Compound & Case & Functional & Remark & Result \\
\hline
α-cristobalite SiO2(101) with 4.9 single silanols per nm² & reaction O-W(NtBu)2(NMe2)* → O-WH(NtBu)2* + MeN=CH2 (β-hydride elimination; following O-H* + W(NtBu)2(NMe2)2 → O-W(NtBu)2(NMe2)* + HNMe2; the grafted W is bonded to one O of the surface), 1.63 nm² cell & rev-vdW-DF2//r2SCAN+rVV10 & not checked against measurements & E$_{a}$ 2.24 eV; transition-state energy relative to the adsorbed products 0.63 eV \\
Si(100)-(2×1), with one H on each dimer atom & reaction Si-H* + Sn(iPr)(NMe2)3 → Si-Sn(iPr)(NMe2)2* + HNMe2 (ligand exchange on a hydrogen-ended surface), 1.18 nm² cell & r2SCAN+rVV10 & not checked against measurements & forward barrier from the adsorbed state 0.34 eV; energy of the activated complex with the isolated reactants taken as zero -0.33 eV; transition-state energy relative to the adsorbed products 0.30 eV \\
amorphous Si3N4 with 4.3 NH2 and 4.3 NH per nm² & etch step (*N)2SiF2 + HF(g) → (*N)SiF3 + *NH (HF breaking the Si-N back bond; once the site has reacted with 1 HF), at the Si that starts bonded to F at 1.59, F at 1.60, N at 1.72 and N at 1.73 Å, whose 1.72 Å bond breaks, 1.16 nm² cell & rev-vdW-DF2//r2SCAN+rVV10 & r2SCAN+rVV10 missed its lab check on barriers; its edge-sharing tetrahedra may be unusually reactive; one patch of a glass that a learned potential made; one site of one small amorphous model; the surface is metastable, as it has a lower form & forward barrier from the adsorbed state 1.32 eV; transition-state energy minus the sum of the isolated reactant energies 0.56 eV; reverse activation energy 1.47 eV \\
hydrogen-terminated germanium (111) with one Ge-H bond per top-layer atom & etch step (*Ge)3Ge(NH2) + H2O(g) → (*Ge)2Ge(NH2)(OH) + *GeH (H2O breaking the Ge-Ge back bond), simulation box with 1.25 nm² in-plane area & HSE06-D3(BJ)//r2SCAN+rVV10 & r2SCAN+rVV10 missed its lab check on barriers & forward barrier from the adsorbed state 2.29 eV; transition-state energy minus the sum of the isolated reactant energies 1.95 eV; reverse activation energy 1.05 eV \\